DFT results

Formula	Space group	Functional	Result
CuVF6	I4/mmm	r2SCAN	average volume per atom 14.4 Å³/atom
orthorhombic YNiAl2	No. 63	r2SCAN	mean Y Bader volume 16.1 Å^3; mean Ni Bader volume 27.1 Å^3; mean Al Bader volume 13.8 Å^3